Calculated properties

Calculations on the gas-phase reaction cyclo[C(CHCH2)CHCHCHCHCH] → cyclo[C(CCH)CHCHCHCHCH] + H2 with r2SCAN-D4//PBE0-D3(BJ) (remark: not checked against measurements) yield a ΔHr(T = 298 K) of 182.1 kJ/mol.
Calculations on the gas-phase abstraction Si(CH3)3(N(CH3)2) + CH3 → Si(CH3)3(N(CH2)(CH3)) + CH4 with CCSD(T)//ωB97X-D3(BJ) yield a ΔHr(T = 298 K) of -56.4 kJ/mol.
Calculations on the gas-phase reaction Mo(CO)5 + SiH3NHSiH3 → MoH(N(SiH3)2)(CO)5 (second reactant: a molecular model of an imide bridge; surface modeled: silicon nitride) with PW6B95-D3(BJ)//ωB97X-D3(BJ) (remark: not checked against measurements; the product's new H bridges the metal and a ligand's carbon) yield a ΔHr(T = 298 K) of 55.7 kJ/mol.
With CCSD(T)//ωB97X-D3(BJ), we obtain for the abstraction SiHCl3(g) + H(g) → SiCl3(g) + H2(g) a ΔHr(T = 298 K) of -46.1 kJ/mol.
With PBE0-D3(BJ)//ωB97X-D3(BJ), we obtain for Ta((CH3)3CN)(N(CH3)2)3 + NH3 → Ta((CH3)3CNH)(N(CH3)2)3(NH2) (addition, gas phase) (remark: not checked against measurements) a ΔHr(T = 298 K) of -40.6 kJ/mol.
Calculations on the gas-phase reaction Se(OiPr)2 → SeH(OiPr) + Me2CO with CCSD(T)//PBE0-D3(BJ) (remark: not checked against measurements) yield a 298 K reaction enthalpy of 7.0 kJ/mol.
Calculations on the gas-phase reaction TiCl3(NMe2) → TiHCl3 + MeN=CH2 with ωB97M-V//PBE0-D3(BJ) (remark: not checked against measurements) yield a 298 K reaction enthalpy of 225.7 kJ/mol, a ΔG (298 K, 1 bar) of 177 kJ/mol, a ΔG (500 K, 1 bar) of 143 kJ/mol and a ΔG (700 K, 1 bar) of 109 kJ/mol.
Calculations on the gas-phase reaction Hf(N(CH3)2)3Cp → Hf(N(CH3)2)3 + Cp with optB88-vdW//PBE0-D3(BJ) (remark: not checked against measurements) yield a ΔHr(T = 298 K) of 393.8 kJ/mol.
Calculations on MoF6 + Si2H6 → MoHF5 + SiH3SiH2F (gas-phase ligand exchange) with PW6B95-D3(BJ)//ωB97X-D3(BJ) (remark: not checked against measurements) yield a ΔHr(T = 298 K) of -2.1 kJ/mol.
With ωB97M-V//PBE0-D3(BJ), we obtain for the gas-phase reaction Ir(Me-amd)(CO)2 + H2 → IrH(CO)2 + HMe-amd (Me-amd: N,N'-dimethylacetamidinato) (remark: not checked against measurements) a 298 K reaction enthalpy of 165.4 kJ/mol, a ΔG (298 K, 1 bar) of 145 kJ/mol, a ΔG (500 K, 1 bar) of 128 kJ/mol and a ΔG (700 K, 1 bar) of 111 kJ/mol.
Calculations on the gas-phase reaction Hf(CH3)2Cp2 + SiH3NHSiH3 → Hf(N(SiH3)2)(CH3)2Cp + CpH (second reactant: a molecular model of an imide bridge; surface modeled: silicon nitride) with PBE0-D3(BJ)//ωB97X-D3(BJ) (remark: not checked against measurements) yield a ΔHr(T = 298 K) of 62.4 kJ/mol.
Calculations on the gas-phase reaction MoO2Cl2 + HF → MoO2FCl + HCl with PBE0-D3(BJ) (remark: not checked against measurements) yield a 298 K reaction enthalpy of 7.1 kJ/mol and a ΔrS(298 K, 1 bar) of 8 J/(mol K).
With CCSD(T)//PBE0-D3(BJ), we obtain for the gas-phase reaction cyclo[C(CH3)CH2CH2CH2CH] → cyclo[C(CH3)CHCH2CH2CH] + H (remark: not checked against measurements) a ΔHr(T = 298 K) of 357.0 kJ/mol.
With r2SCAN-D4//ωB97X-D3(BJ), we obtain for the gas-phase oxygen atom transfer reaction MoOCl4 + CO → MoCl4 + CO2 (remark: the same calculation in ωB97M-V missed its lab check on transition metals' reaction enthalpies) a ΔHr(T = 298 K) of -81.1 kJ/mol.
Calculations on vapor-phase SiCl2 insertion into a bond of NbBr5 producing Nb(SiBrCl2)Br4 with PW6B95-D3(BJ)//ωB97X-D3(BJ) (remark: the same calculation in ωB97M-V missed its lab check on transition metals' reaction enthalpies) yield a ΔHr(T = 298 K) of -145.2 kJ/mol.
With PW6B95-D3(BJ)//ωB97X-D3(BJ), we obtain for gas-phase SiH2Cl2 activation by PtCl2(CO) through oxidative addition to yield PtH(SiHCl2)Cl2(CO) (remark: the same calculation in ωB97M-V missed its lab check on transition metals' reaction enthalpies; a species has a lower, rearranged form) a ΔHr(T = 298 K) of -120.4 kJ/mol.